First-principles data

Calculations on AuSiAs (C2) (at 600 K) with r2SCAN yield a κ_L along a in a single 100 nm grain of 4.3 W m-1 K-1, an intragranular κ_lat along the b axis (grain size 100 nm) of 6.5 W m-1 K-1 and a lattice contribution to the thermal conductivity along c within one grain of size 100 nm of 7.2 W m-1 K-1. Calculations on ordered Ba0.5Sr0.5MgSi (P4mm) (for T = 600 K) with r2SCAN (remark: metallic, and in good metals electrons carry most of the heat; the lattice part leaves out scattering by electrons, so may be too high) yield a κ_L along a in a single 100 nm grain of 1.6 W m-1 K-1, an intragranular κ_lat along the b axis (grain size 100 nm) of 1.6 W m-1 K-1 and a lattice contribution to the thermal conductivity along c within one grain of size 100 nm of 0.86 W m-1 K-1. Calculations on Ag2AlBO4 (I-4) (for T = 300 K) with r2SCAN yield a κ_L along a in a single 100 nm grain of 2.5 W m-1 K-1, an intragranular κ_lat along the b axis (grain size 100 nm) of 2.5 W m-1 K-1 and a lattice contribution to the thermal conductivity along c within one grain of size 100 nm of 2.1 W m-1 K-1. Calculations on LiUO2(BO3) (P2_1/c) (for T = 300 K) with r2SCAN yield a κ_L along a in a single 100 nm grain of 1.4 W m-1 K-1, an intragranular κ_lat along the b axis (grain size 100 nm) of 2.0 W m-1 K-1 and a lattice contribution to the thermal conductivity along c within one grain of size 100 nm of 3.6 W m-1 K-1. With r2SCAN, we obtain for NaLi2AsO4 (Pmn21) (at 600 K) a κ_L along a in a single 100 nm grain of 3.4 W m-1 K-1, an intragranular κ_lat along the b axis (grain size 100 nm) of 1.9 W m-1 K-1 and a lattice contribution to the thermal conductivity along c within one grain of size 100 nm of 2.3 W m-1 K-1. Calculations on PdZrF6 (R-3) (for T = 300 K) with r2SCAN yield a κ_L along a in a single 100 nm grain of 2.4 W m-1 K-1, an intragranular κ_lat along the b axis (grain size 100 nm) of 2.4 W m-1 K-1 and a lattice contribution to the thermal conductivity along c within one grain of size 100 nm of 3.3 W m-1 K-1. Calculations on PbTi2O6 (C2/m) (for T = 600 K) with r2SCAN yield a κ_L along a in a single 100 nm grain of 2.1 W m-1 K-1, an intragranular κ_lat along the b axis (grain size 100 nm) of 3.8 W m-1 K-1 and a lattice contribution to the thermal conductivity along c within one grain of size 100 nm of 2.2 W m-1 K-1. With r2SCAN, we obtain for Sr2P2S6 (P2_1/c) (for T = 600 K) a κ_L along a in a single 100 nm grain of 0.70 W m-1 K-1, an intragranular κ_lat along the b axis (grain size 100 nm) of 0.72 W m-1 K-1 and a lattice contribution to the thermal conductivity along c within one grain of size 100 nm of 0.86 W m-1 K-1. With r2SCAN, we obtain for SrPtRuO6 (P312) (for T = 600 K) (remark: metallic, and in good metals electrons carry most of the heat; the lattice part leaves out scattering by electrons, so may be too high) a κ_L along a in a single 100 nm grain of 2.9 W m-1 K-1, an intragranular κ_lat along the b axis (grain size 100 nm) of 2.9 W m-1 K-1 and a lattice contribution to the thermal conductivity along c within one grain of size 100 nm of 1.2 W m-1 K-1. Calculations on Ruddlesden-Popper Ca4Ti3O10 (for T = 300 K) with r2SCAN yield a κ_L along a in a single 100 nm grain of 2.6 W m-1 K-1, an intragranular κ_lat along the b axis (grain size 100 nm) of 2.6 W m-1 K-1 and a lattice contribution to the thermal conductivity along c within one grain of size 100 nm of 2.1 W m-1 K-1. With r2SCAN, we obtain for CaC2O2N2 (R3c) (at 300 K) a κ_L along a in a single 100 nm grain of 0.91 W m-1 K-1, an intragranular κ_lat along the b axis (grain size 100 nm) of 0.91 W m-1 K-1 and a lattice contribution to the thermal conductivity along c within one grain of size 100 nm of 0.79 W m-1 K-1. Calculations on Sr2RuNbO6 (I4/m) (at 300 K) with r2SCAN yield a κ_L along a in a single 100 nm grain of 3.6 W m-1 K-1, an intragranular κ_lat along the b axis (grain size 100 nm) of 3.6 W m-1 K-1 and a lattice contribution to the thermal conductivity along c within one grain of size 100 nm of 4.3 W m-1 K-1.